Simulation summary

TaH2, (111) film, about 10 Å thick, with N for the outermost H by MS-B86bl => work function 5.0 eV
LiNa2PSe4 [I-4, #82], (100)-oriented surface, 3.6 Å film by AM05 => ionization energy 5.2 eV
Pt7Cu [Fm-3m], Bi substituting for Cu, 1 in 4 by LDA+SOC (remark: doubtful) => substitutional energy 0.7 eV
Ir3Cu [C2/m], neutral C interstitial, 36-atom cell by LDA => density of states within about 0.4 eV of the Fermi energy 0.870 states/eV per atom
L21 InAu2Y, (110)-oriented surface, 7.3 Å film by GGA-PBEsol => density of states within about 0.2 eV of the Fermi energy 0.468 states/eV per atom
Hg5Se2Te3 [I-4m2, #119] by PET-MAD-S 1.6 (machine-learned potential) => lowest zone-center optical phonon frequency (negative if imaginary) 18.56 cm⁻¹
AlInTiHf [P4mm, #99], neutral Ti-on-Hf antisite defect, 32-atom cell, from the pure elements by r²SCAN+SOC (remark: doubtful: it includes the strain energy of another functional's geometry) => defect formation enthalpy ΔHf -0.1 eV
MoW2Nb [Fm-3m, #225] by GGA-PBEsol => mean atomic volume 16 Å^3/atom
Ta2Au [Fmmm], Zr substituting for Ta, 8.33% Zr by GGA-PBEsol => density of states within about 0.4 eV of the Fermi energy 0.696 states/eV per atom
AuAg4Sn [Amm2], (110) surface, 7.7 Å film by AM05 (remark: doubtful: the cells may differ in a second way, such as a distortion that only some of them made, so their differences needn't come from the stated change) => density of states within about 0.2 eV of the Fermi energy 0.335 states/eV per atom
MoSSe [P3m1, #156], Bi dopant on a Se site (site 3 of 3), 1 in 12 by r²SCAN+D3(BJ) => lattice parameter along the a axis 3.240 Å, c 19.16 Å, average distance from the impurity site to the 3 nearest atoms 2.863 Å, volumetric strain based on volume per atom 1.365 %
LaYP2 [R-3m], neutral La vacancy, 28-atom cell by HISS => density of states within about 0.4 eV of the Fermi energy 0.323 states/eV per atom
Al2FeLiO6 [C2/m, #12], (010)-oriented surface, 12.6 Å film by GGA-PBEsol (remark: not the ground state) => magnetic moment per atom 0.3 μ_B/atom
Cr2SrK2O8 [R-3m, #166] by r²SCAN => calculated Eg 3.1 eV
Bi2In3Sr2 [C2/m, #12], (110)-oriented surface, 9.5 Å film by GGA-PBEsol => density of states within about 0.2 eV of the Fermi energy 0.445 states/eV per atom
WNbS4 [R3m, #160], Se dopant on a S site (site 3 of 8), 1 in 24 by HSE06+D3(BJ) => substitutional energy 0.5 eV
Y6GeTe3Se2 [C2/m, #12], (010)-oriented surface, 6.2 Å film by r²SCAN => mean nearest-neighbour distance 2.876 Å, extent of the slab's atomic coordinates along the surface normal 4.633 Å, closest atom–atom distance 2.744 Å
AlZnLa [Imm2, #44], neutral La-site vacancy (site 1 of 2), 24-atom cell, from the pure elements by r²SCAN+D3(BJ)-ATM => defect formation enthalpy ΔHf 2.8 eV
Zn2CuTa [P4/mmm, #123], (110)-oriented surface, 7.9 Å film by MS1 => work function 4.3 eV
Pt2YB [P3212, #153], Ir dopant on a Pt site, 1 in 18 by r²SCAN => lattice parameter along the a axis 5.332 Å, c 7.911 Å, average distance from the impurity site to the 2 nearest atoms 2.039 Å, volumetric strain based on volume per atom -0.237 %
Al2Ag2SeS3 [C2, #5] by PET-OMat-S (machine-learned potential) => E_form -0.7 eV per atom
Pd2YMg [P4/mmm, #123] by TASK => calculated Eg 0.0 eV
CsBr2 [I4/mmm, #139] by MS2 (remark: doubtful: it includes the strain energy of another functional's geometry) => E_form -1.4 eV per atom
PdRhSc2 [P4/mmm, #123], (110)-oriented surface, 6.8 Å film by MACE-MPA-0 (machine-learned potential) => surface energy 1.3 J/m^2
IrSc2Lu4O12 [P1, #1] by r²SCAN+D3(BJ) => E_form -3.3 eV per atom
Heusler SnRu2Zr, Al dopant on a Sn site, 1 in 8 by SevenNet-l3i5 (machine-learned potential) => substitutional energy -0.5 eV
B1 ScSe by MS-B86bl => density of states within about 0.4 eV of the Fermi energy 0.598 states/eV per atom
Heusler Co2FeGe, Ti dopant on a Ge site, 1 in 8 by r²SCAN => lattice parameter along the a axis 5.721 Å, average distance from the impurity site to the 8 nearest atoms 2.482 Å, volumetric strain based on volume per atom 0.919 %
CoBaO3 [Cmcm, #63], (010)-oriented surface, 9.6 Å film by r²SCAN => magnetic moment per atom 0.6 μ_B/atom
BaPt4Si4 [I4/m] by r²SCAN => mean atomic volume 18 Å^3/atom
Pt14RhCr [P4/mmm, #123] by PBEsol+DMFT => maximum dynamically screened moment of a d shell in the paramagnetic state 3.329 Bohr magnetons, max. d-shell μ_inst 3.609 Bohr magnetons
Al2FeMn [Fm-3m, #225], (110)-oriented surface, 8.2 Å film by WC => density of states within about 0.2 eV of the Fermi energy 0.683 states/eV per atom, spin polarization P close to the Fermi level -38.67 %, max. atomic spin moment ms 2.805 Bohr magnetons